Simulation summary

Formula  Symmetry  Case  Theory  Remark  Result
gas-phase dissociative ionization e⁻ + Fe(cod) → Fe⁺ + cod + 2 e⁻  -  cod: 1,5-cyclooctadiene  B2GP-PLYP-D3(BJ)//ωB97X-D3(BJ)  not checked against measurements; a ground state's spin is unsure  thermochemical reaction threshold ΔE(0 K) 8.23 eV
β-Ga2O3  C2/m, No. 12  defect pair of substitutional Li on the Ga site and substitutional Zn on the Ga site (LiGa–ZnGa), charge 0, spin 1/2, on the Ga site with 4 O at a mean 1.84 Å and the Ga site with 4 O at a mean 1.84 Å, about C1 symmetry, nucleus: O with 2 Ga at 1.85 to 1.96 Å and 1 Zn at 1.94 Å, 2.28 Å from the atom with the most spin  PBEsol on HSE06 geometries  -  ¹⁷O A_iso -58.0 MHz; anisotropic part b of the ¹⁷O hyperfine interaction (A∥ = a_iso + 2b) -54.7 MHz; oxygen-17 quadrupole coupling constant (QCC) 1.98 MHz; Voronoi spin population of the atom 0.344 electrons
bare m-HfO2(-111) surface  -  N atom (in C2H6N; bonded to 2 C, and to Hf of the surface) of the adsorbed product of the step SiH(NMe2)3 → SiH(NMe2)2* + NMe2*, coverage 0.76 per nm²  HSE06 ΔSCF on r²SCAN+rVV10 geometries  its lab check passed, but had no case like this; the product may have lower forms  binding energy Eb of the nitrogen 1s level with respect to the vacuum level of the surface without adsorbates (calibrated to one measured line) 402.21 eV
TaN  P-62m  Cr on Ta's site, the lowest of the inequivalent sites  PBEsol on r²SCAN geometries  not checked against measurements; may not be converged with the cell's size  solution energy of Cr relative to bulk Cr and bulk Ta 1.84 eV
monoclinic ZrO2  P21/c, No. 14  defect pair of substitutional La on the Zr site and substitutional Ta on the Zr site (LaZr–TaZr), charge 0, atom: Ta with 7 O at 1.94 to 2.24 Å, part of the defect  HSE06 ΔSCF on r²SCAN geometries  such values missed their lab check, which had only other elements; the frozen core may make Ta's shifts 10 to 20% too large  ΔEB(Ta 4f) relative to Ta_Zr (q = +1) -0.32 eV
a bilayer of GaSe-type GaInS2 (S-In-Ga-S from the bottom) on PtSe2 midway between AbC AbbA and AbC BccB stacking  -  sites lettered from the bottom, anions in capitals, strained to a common lattice  DFT-LDA  not checked against measurements  energy relative to AbC AbbA stacking 22.58 meV per unit cell; interlayer distance between facing atomic planes 2.986 Å; potential step ΔV (upper minus lower vacuum) 404.0 mV
p(2×2) buckled-dimer reconstruction of clean Si(100)  -  band of the symmetric Hf-C stretch of CH bonded to two C and Hf (one mode per cell) at the reacting site after the step HfCp(NMe2)3 → Hf(C5H5)(NMe2)2* + NMe2*, 1.2 nm² cell  r²SCAN+rVV10  the product may have lower forms  mean internuclear distance r of the bonds taking part in the stretch 2.454 Å; longitudinal Cartesian force constant between the bonded atoms 3.8 eV/Å²; relative weight of the specified vibration in the band 59 %
normal spinel MgAl2O4  -  substitutional Sb on the Al site (SbAl)  HSE  -  highest stable charge q 2 e; minimum stable charge state -4 e
Mo-site-doped 2H-MoSe2 (P63/mmc) with an atomic ratio Os/(Mo + Os) of 4.17% (6.7×10²⁰ cm⁻³)  -  bulk layered crystal, periodic array of neutral dopants, at the undoped r2SCAN+rVV10 lattice, site symmetry mm2, no spin-orbit coupling  TASK on r²SCAN+rVV10 geometries  not checked against measurements; another form is close in energy, and other methods may prefer it  computed in-gap impurity band centroid above the valence band edge 0.51 eV; computed E_min − E_VBM for the impurity band in the gap 0.38 eV; computed top of the impurity band in the band gap, measured from the valence band maximum 0.58 eV; occupancy of the in-gap impurity band 100 %; Os-projected weight of the in-gap impurity band 23 %; combined contribution of the sites adjacent to the Os dopant to the in-gap defect band 10 %
cubic AlAs  -  substitutional Cr on the Al site (CrAl), in its lowest form at each charge  r²SCAN  not checked against measurements  relaxation volume of the defect with charge -1, electron chemical potential at the VBM 3.6 Å3; V_rel (q = -1, EF = CBM) 6.8 Å3; minimum dE_f/dε over defect orientations for biaxial tensile strain in the (001) plane, q = -1, EF at the VBM -76 meV/%; (dE_f/dε_∥)_max over orientations, (001) biaxial strain, tension positive, q = -1, EF = E_VBM 11 meV/%; minimum ∂E_form/∂ε over orientations, uniaxial tension along [110] with lateral relaxation, charge state -1, Fermi level at Ev -37 meV/%; upper limit over orientations of the formation energy vs. tensile strain slope, uniaxial stress along [110], charge -1, Fermi energy at the valence band edge 5 meV/%
La-doped monoclinic Hf0.25Zr0.75O2 (P21/c) with La on 6.25% of cation sites and charge-compensating vacancies on 1.56% of O sites  -  stress-free, one quasi-random Zr23Hf7La2O63 cell  r²SCAN  -  mean static dielectric constant at fixed strain 20.5; lowest principal static dielectric constant at constant strain 17.0; intermediate principal static κ at fixed strain 21.5; highest principal static relative permittivity at constant strain 22.8
HfSiO4  I41/amd, No. 141  defect pair of substitutional Al on the Si site and substitutional F on the O site (AlSi–FO), charge -1, spin 1/2, about Cs symmetry, nucleus: O with 1 Si at 1.60 Å and 2 Hf at 2.14 to 2.18 Å, 2.14 Å from the atom with the most spin  PBEsol on HSE06 geometries  this charge is never the stable one  ¹⁷O A_iso 6.69 MHz; anisotropic part b of the ¹⁷O hyperfine interaction (A∥ = a_iso + 2b) -1.47 MHz; Voronoi spin population of the atom 0.038 electrons